We ran HSE06 on r2SCAN geometries on an O atom (bonded to 1 In and 3 Zn; 3.18 Å from the defect) at interstitial H (charge -1; as a hydroxyl; nearest metals In at 2.5 Å, Zn at 2.6 Å, In at 2.8 Å, Zn at 2.8 Å and Zn at 2.8 Å) in reduced-density amorphous InGaZnO4 (ρ = 4.75 g cm⁻³) (remark: such values missed their lab check; a learned potential made the glass; metals trap two of the electrons, and in HSE06 such forms are almost never as stable as charge +1; includes a lasting rearrangement of the glass; the sign means little, as η is near 1) and found that its C_Q(¹⁷O) is -3.02 MHz.

We ran rev-vdW-DF2 on the reaction CH2CHC* → CHCHC* + H* on Si-terminated ZrSi2(021) (axes c < a < b) (remark: this method missed its lab check) and found that its barrier height from the adsorbed reactant to the transition state is 0.93 eV.